Computed values

Formula; Space group; Case; Theory; Remark; Result
otherwise H-saturated Ge(110) surface; -; those unreacted Ge-H bonds that were held in place (8 per cell) around the step B2H6(g) → BH3* + BH3(g) (at two bonded surface atoms (bare Ge and bare Ge)), in-plane cell area of 1.4 nm²; finite-field PBEsol; "not checked against measurements; the product may have lower forms; each bond is taken as a local mode"; summed IR stretch intensity (after the step, E ⊥ surface) 106 km/mol
orthorhombic Ni2Si; Pnma, no. 62; vacancy-mediated migration of ruthenium, Ni-site species + V_Ni pair, cell setting with b < a < c; RPBE on r2SCAN geometries; "not checked against measurements; activation energies built on it missed their lab check"; "activation energy for migration in the [010] direction 1.33 eV; upper limit of the migration energy within the (100) plane 2.10 eV; upper limit on the migration energy for diffusion in all three dimensions 2.39 eV; energy of the highest solute–vacancy exchange transition state above the lowest-energy solute–vacancy pair 1.33 eV"